Calculated properties

We ran r²SCAN on a (101) film of TaIr (about 11 Å thick ({210} on the underlying cubic axes), with Pd for the outermost Ir) and found that its mean density of states in a window of roughly ±0.2 eV centred on E_F is 0.779 states/eV per atom.